Simulation summary

r2SCAN gives an O atom (bonded to 1 In and 3 Zn; 3.65 Å from the defect) at an O vacancy (charge +2; the missing O was bonded to 1 In, 2 Ga and 1 Zn; nearest metals In at 2.2 Å, Zn at 2.4 Å, Ga at 2.5 Å, Ga at 2.8 Å and In at 3.1 Å) in amorphous InGaZnO4 (cooled at 3 K/ps) (remark: such values missed their lab check; a learned potential made the glass) a nuclear quadrupole coupling constant C_Q of ¹⁷O of -1.55 MHz and a quadrupole asymmetry parameter η of 0.86.
r2SCAN gives an O atom (bonded to 1 In and 2 Zn; 3.29 Å from the defect) at an O vacancy (charge +2; the missing O was bonded to 2 Ga and 1 Zn; nearest metals Zn at 2.1 Å, Ga at 2.7 Å, Ga at 2.9 Å, Ga at 3.3 Å and Ga at 3.3 Å) in a-In–Ga–Zn–O with cation ratio In:Ga:Zn = 1:2:1 (remark: such values missed their lab check; a learned potential made the glass; includes a lasting rearrangement of the glass) a nuclear quadrupole coupling constant C_Q of ¹⁷O of 4.81 MHz and a quadrupole asymmetry parameter η of 0.56.
LAK on r2SCAN geometries gives an O atom (bonded to 4 In; 3.89 Å from the defect) at an O vacancy (charge +2; the missing O was bonded to 4 In; nearest metals In at 2.0 Å, In at 2.4 Å, In at 2.5 Å, In at 2.7 Å and In at 3.2 Å) in In2O3 (amorphous) (remark: such values missed their lab check; a learned potential made the glass; includes a lasting rearrangement of the glass) a nuclear quadrupole coupling constant C_Q of ¹⁷O of -2.68 MHz.
r2SCAN gives an O atom (bonded to 1 In, 1 Ga and 1 Zn; 3.29 Å from the defect) at interstitial H (charge +1; as a hydroxyl; nearest metals Ga at 2.4 Å, Zn at 2.5 Å, Ga at 3.1 Å, In at 3.2 Å and Zn at 3.7 Å) in a-In–Ga–Zn–O with cation ratio In:Ga:Zn = 3:2:1 (remark: such values missed their lab check; a learned potential made the glass) a nuclear quadrupole coupling constant C_Q of ¹⁷O of 5.21 MHz and a quadrupole asymmetry parameter η of 0.58.